rev-vdW-DF2 run on atomic N adsorbed on bare tetragonal W2N(001), of the β-Mo2N type, θ = 0.68 nm⁻² (remark: the same calculation in r2SCAN+rVV10 missed its lab check; the surface is metastable, as it has a lower form) finished: E_ads (negative for stable adsorption) = -6.10 eV, ΔE_ads relative to ½ N2(g) = -0.94 eV
HSE06 on r2SCAN geometries run on non-crystalline In–Ga–Zn oxide with [In]:[Ga]:[Zn] = 1:3:6, O atom (bonded to 2 Ga and 1 Zn; 2.91 Å from the defect) at interstitial H (charge +1; as a hydroxyl; nearest metals Zn at 2.3 Å, Zn at 2.4 Å, Ga at 2.5 Å, Zn at 2.6 Å and Ga at 2.7 Å) (remark: such values missed their lab check; a learned potential made the glass) finished: ¹⁷O NMR quadrupolar coupling parameter C_Q = 5.04 MHz
RPBE//rev-vdW-DF2 run on AlCl3 adsorbed on Al-terminated RuAl(100) precovered with 16.7 O per nm², 1.07 nm² cell (remark: the same calculation in rev-vdW-DF2 missed its lab check on clean surfaces; the surface itself rearranges; the layer rearranges into a lower form than its reference; it may split as it lands; the layer has a lower arrangement that the search missed) finished: adsorption energy (negative values indicate binding) = -1.92 eV
LAK on r2SCAN geometries run on amorphous GaZnO_x (Ga/Zn = 1/1), O atom (bonded to 1 Ga and 3 Zn; 3.33 Å from the defect) at an O vacancy (charge 0; the missing O was bonded to 1 Ga and 3 Zn; nearest metals Zn at 1.6 Å, Zn at 1.6 Å, Zn at 1.9 Å, Ga at 2.2 Å and Ga at 3.2 Å) (remark: such values missed their lab check; a learned potential made the glass) finished: ¹⁷O NMR quadrupolar coupling parameter C_Q = -2.49 MHz
r2SCAN on r2SCAN+rVV10 geometries run on amorphous HfO2 with 6.7 OH groups/nm², intact adsorbed SiMeCl3, θ = 0.84 nm⁻² (remark: one small patch, and a learned potential made the glass; at best metastable, as a reacted form is lower; a bond of the surface opens) finished: ΔE_vac relative to the adsorbate-free surface = 0.49 eV
RPBE run on interphase-boundary diffusion of O along coincidence-matched Mo(110)/β-Si3N4(0001), 15:2 coincidence cell, rotation angle 19.5°, Si3N4 strained by 3.6% and 1.5% (remark: the same calculation in r2SCAN missed its lab check; an idealized interface; metastable, as the host can rebuild around the defect; some host atoms leave their sites in the lowest form) finished: energy of O in the interstitial position above its ground-state configuration there = 0.00 eV
ωB97M-V//ωB97X-D3(BJ) run on gas-phase dissociation Se(NH2)(NHtBu) → Se(NHtBu) + NH2 (remark: not checked against measurements) finished: energy required to break the bond at T = 0 K = 2.22 eV
HSE06+D3(BJ) run on vacant O site near the amorphous Al2O3/monolayer WSe2 interface, 4.1 Å deep in the a-Al2O3 layer measured from interface 1, bonded to 4 Al (remark: one site in one model; includes a wider rearrangement of the stack; not converged with the cell's size; an unsure charge correction; a lower structure may be missing; this method missed its lab check) finished: Hubbard U of the defect level, U_eff, with q = +1 as the middle charge state = -1.02 eV
optB88-vdW//rev-vdW-DF2 run on SiF4 adsorbed on the Si-terminated HfSi(210) surface (b < c < a) (remark: the same calculation in rev-vdW-DF2 missed its lab check) finished: adsorption energy (negative values indicate binding) = -0.45 eV, formation energy referenced to gas-phase HF, SiH4 and H2 = -5.81 eV
rev-vdW-DF2 run on bare amorphous InGaZnO4, band of the symmetric C-H stretch of CH3 bonded to Al (the higher in wavenumber of 2 such; one mode per cell) at the reacting site before the step AlMe2* → AlMe* + Me* (earlier: AlMe3 monomer dissociates at its bond to Me), in-plane cell area of 1.2 nm² (remark: such values missed their lab check in r2SCAN+rVV10; one small patch, and a learned potential made the glass) finished: ω_harm = 2913 cm^-1
r2SCAN+rVV10 run on a vacancy of O at the 180° domain wall on (010) in polar orthorhombic (Pca21) ZrO2, with the tetragonal pattern kept and the polar layers in register, charge 0, defect at (0.25, 0.25, 0.25) of the non-polar parent's cell, 4-fold O site, one defect per 54 Å² of wall (remark: not checked against measurements) finished: defect–domain-wall binding energy (positive = attractive) = -0.017 eV, abs(ΔE) between the two domains = 0.002 eV
HSE06 on r2SCAN geometries run on amorphous GaZnO_x (Ga/Zn = 1/2), 24 Ga atoms, pristine, quenched model 5 (remark: such values missed their lab check; a learned potential made the glass) finished: average absolute nuclear quadrupole coupling constant C_Q of ⁷¹Ga across all sites = 16.6 MHz, average magnitude of C_Q(⁷¹Ga) for the 18 Ga atoms bonded to 4 O = 16.1 MHz, average magnitude of C_Q(⁷¹Ga) for the 5 Ga atoms bonded to 5 O = 18.3 MHz
ωB97M-V on a saddle from the learned potential OrbMol-v2 run on the gas-phase oxidative addition Pt(CH3)2(CO)2 + N2H4 → Pt(CH3)2(NH2)2(CO)2 (remark: not checked against measurements; DFT didn't confirm this saddle) finished: Eel(TS) − ΣE_el(isolated reactants) for the singlet path = 354.2 kJ mol⁻¹
harmonic transition-state theory on rev-vdW-DF2 run on the reaction Mo(C6H6)2* → Mo(C6H6)* + C6H6* on Si-terminated tetragonal MoSi2(112) precovered with 19.4 Mo per nm², 1.65 nm² cell (remark: this method missed its lab check on clean surfaces' barriers; the barrier may be far too high, as the path may not begin at the reactant's lowest pose; the surface itself rearranges; only an estimate, as no saddle converged; may be too fast, as any rise to the separated fragments isn't counted) finished: base-10 logarithm of the reactive sticking coefficient at 300 °C = 0.0
ωB97X-D3(BJ) run on silylation channel of the gas-phase Ti(CH3)Cl3 + Si2Cl6 reaction leading to Ti(SiCl3)(CH3)Cl2 + SiCl4 finished: Ti–Cl bond distance (reacting bond, first reactant) = 2.17 angstrom, Mayer bond order of the reacting Ti-Cl bond in the first reactant = 1.15, Hirshfeld partial charge on the Ti atom of the first reactant = 0.45 e, interatomic distance of the second reactant's Si–Si bond involved in the reaction = 2.31 angstrom, Mayer bond order of the reactive silicon–silicon bond in reactant 2 = 0.90, q_Hirshfeld(Si) at the reaction site in reactant 2 = 0.24 e
DD-r2SCAN run on diamond cubic Si [Fd-3m], S on Si's site next to Se on Si's site, net spin 1 μB at charge +1 and 0 μB at charge 0 (remark: depends on the cell's size; such barriers missed their lab check, and real ones can be far lower) finished: ΔEb for e⁻ capture (Marcus), initial charge state +1 = 0.43 eV
HSE06 ΔSCF on r2SCAN geometries run on amorphous InGaO_x (In/Ga = 1/5), O atom (neighbours Ga at 1.83 Å (which has 4 O), Ga at 1.89 Å (4 O), In at 2.18 Å (4 O); 3.29 Å from the defect) at interstitial H (charge -1; as H on metal; nearest metals In at 1.8 Å, Ga at 2.5 Å, Ga at 2.7 Å, Ga at 2.9 Å and Ga at 3.0 Å) (remark: not checked against measurements; a learned potential made the glass; usually not the lowest form at this charge; without the cell's charged background, about 0.2 eV higher per unit of positive charge) finished: ΔBE(O 1s) relative to the O mean in the defect-free film = -0.22 eV
HSE06+rVV10 on r2SCAN+rVV10 geometries run on Re adatom on a free-standing 1H-WSe2 monolayer with two neighbouring V_Se2 column vacancies, top and bottom Se missing in each (remark: not checked against measurements; leaving the opening costs more) finished: out-of-plane migration barrier through the layer from the landing site = 0.60 eV
r2SCAN + Landauer transport run on S at the symmetric Σ5 (210)[001] tilt GB in W (bcc), substitutional solute on the W site, 1.11 atoms nm⁻² (remark: this method missed its lab check on pure metals' clean boundaries; may not be converged) finished: change in specific resistance relative to the clean grain boundary = 0 fΩ m², specific resistance = 1.41 fΩ m², mean reflection coefficient for electrons = 54.6 %, Landauer G/A = 0.3867 ×10¹⁵ S/m²
r2SCAN+rVV10 run on non-crystalline GeSe, reaction Ge-Se + H2O → Ge-OH + H-Se of one molecule with one Ge-Se bond, at one 2.47 Å bond picked as typical, with the attacked Ge bonded to 2 Se and 2 Ge, and the leaving Se to 3 Ge at angles of 111° and 116° to the bond (remark: a learned potential made the glass) finished: zero-point energy correction to the pre-reaction complex energy (relative to the free gas and the empty glass) = 0.06 eV, zero-point energy correction to the transition-state energy relative to the free gas and the empty glass = -0.07 eV, ZPE(products) − ZPE(free reactant molecule) − ZPE(empty glass) = -0.03 eV
ωB97M-V//r2SCAN+rVV10 run on pristine CaO(100) surface, reaction Ca(HCOO)2* + 2 H* (on O) → Ca vacancy holding 2 H + Ca(HCOO)2(g) at a top Ca atom (originally bonded to 5 O), surface area of 1.37 nm² per cell (remark: not checked against measurements; a state may be metastable) finished: etch product desorption energy = 4.17 eV
PBEsol run on hydroxylated α-Al2O3(0001) surface with 15.3 bridging OH groups per nm², band of the O-H stretch of OH bonded to two Al (one mode per cell) at the reacting site after the step O-H* + (O)2HfCl2* → (O)3HfCl* + HCl (earlier: HfCl4 binds at O-H and loses Cl as HCl, then the grafted group loses Cl as HCl to another O-H), in-plane cell area of 1.4 nm² (remark: the product may have lower forms) finished: average length of the stretching bonds = 0.971 angstrom
r2SCAN run on additional F atom in a-W4N, single cell, lowest-energy site, W neighbors at 2.12, 2.17 and 2.28 Å, no ZPE (remark: not checked against measurements; a cell of the glass isn't fully settled; a learned potential made the glass) finished: energy of solution per solute atom at the most favorable site with respect to gas-phase F2 = -2.71 eV
HSE06 run on 4H-SiC [P63mc, #186], vacancy-titanium pair (Vac(Si)–Ti(Si)), lowest-energy configuration for each charge state (remark: it may have changed its form; not checked against measurements) finished: change in defect formation energy at +2% biaxial strain in the (001) plane for charge state -2, with the Fermi level at the VBM = -788 meV
rev-vdW-DF2 with spin-orbit coupling run on two-layer MgBr2 slab with parallel orientation and AbC-AbC stacking order, stacking order: bottom → top, anions: uppercase (remark: not checked against measurements) finished: calculated Eg = 4.36 eV
r2SCAN ΔSCF on r2SCAN+rVV10 geometries run on bare Ir(111), N atom (bonded to 2 C and Al) of intact adsorbed Al(NMe2)3, coverage 0.98 per nm² (remark: its lab check passed, but had no case like this) finished: N 1s core-level binding energy (CLBE, Fermi-level reference, aligned to one measured peak) = 397.03 eV
HSE06 on r2SCAN geometries run on amorphous InGaO_x (In/Ga = 3/1), O atom (bonded to 3 In at 2.05 to 2.18 Å), pristine, quenched model 8 (remark: such values missed their lab check; a learned potential made the glass) finished: ¹⁷O NMR quadrupolar coupling parameter C_Q = 5.72 MHz
HSE06 run on bixbyite In2O3 [Ia-3, #206], titanium-nitrogen pair (Ti(In)–N(O)), charge +1, spin 1/2, on the In site with 6 O at a mean 2.19 Å, about C1 symmetry, nucleus: In with 6 O at 2.11 to 2.27 Å, 4.18 Å from the atom with the most spin (remark: this charge is never the stable one; the isotropic part lacks core polarization) finished: A_iso(¹¹⁵In) = -14.9 MHz, ¹¹⁵In anisotropic HF coupling A_aniso (A∥ = A_iso + 2A_aniso) = 0.94 MHz
G0W0@ωB97X-D3(BJ)//ωB97X-D3(BJ) run on gaseous Mg(OAc)2, name: bis(acetato)magnesium (remark: not checked against measurements) finished: ionization energy of occupied level 8, counted from the highest, degenerate levels grouped = 18.6 eV, ionization energy of occupied level 9, counted from the highest, degenerate levels grouped = 24.3 eV, ionization energy of occupied level 10, counted from the highest, degenerate levels grouped = 30.3 eV, ionization energy of occupied level 11, counted from the highest, degenerate levels grouped = 33.4 eV
r2SCAN+rVV10 + harmonic transition-state theory on rescaled r2SCAN geometries and vibrations run on Ru2Al3 [I4/mmm, #139], migration of the argon interstitial, fastest in-plane direction within (001), 1 bar Ar, dilute limit, no compound formation (remark: not checked against measurements; the small cell strains the interstitial, raising its energy; the small cell strains the saddle, raising its energy; a lower path may have been missed) finished: log₁₀ of the permeability Φ (atoms m⁻¹ s⁻¹) at 100 °C = -144.2, log₁₀ of the permeability Φ (atoms m⁻¹ s⁻¹) at 400 °C = -73.3, log₁₀ of the permeability Φ (atoms m⁻¹ s⁻¹) at 800 °C = -40.4
r2SCAN+rVV10 run on bare platinum (111) substrate, band of the Mo-O stretch of O bonded to Mo and Pt (one mode per cell) at the reacting site after the step MoO2Cl2 → MoO2Cl* + Cl*, in-plane cell area of 1.1 nm² (remark: not checked against measurements; the product may have lower forms) finished: infrared intensity I⊥ (per cell, field perpendicular to the surface plane) = 0.6 km/mol
r2SCAN run on diamond (C), hydrogen-magnesium pair (H(i)–Mg(C)), spin magnetic moments of 1 and 0 μB in charge states 0 and -1, respectively (remark: such energies were too low in their lab check) finished: classical (Franck-Condon) emission energy for radiative electron capture at charge 0 = 2.60 eV, vertical defect-to-conduction-band transition energy, initial charge -1 = 2.79 eV, vertical PL energy, valence band hole captured by the defect at q = -1 = 1.57 eV, E_opt (vertical), hole photoionization to the valence band from charge 0 = 1.75 eV